DFT results

Crystal; Symmetry; Case; Theory; Calculated band gap [eV]
CaMg2AsSb(11-20) slab; P3m1; 6.7 Å film; hybrid DFT (HSE06); 1.48
KCN6O2(010) slab; P-1; 12.1 Å film; HISS; 5.25
La2Pd2Cu; Immm; -; HISS+SOC; 0.00
GaIn3AlN5; Imm2; -; hybrid DFT (HSE06); 1.36
Cd2SnSe2S2; P1; -; mBJ; 2.06
TiNbC; R3m; (11-20) surface, 7.7 Å film; AM05; 0.00
Sn2HgS3(100) slab; I4/mmm; 5.9 Å film; DFT-PBEsol; 0.00
Ta2MoCrN4(11-20) slab; P-6m2; 5.7 Å film; HSE12s; 0.00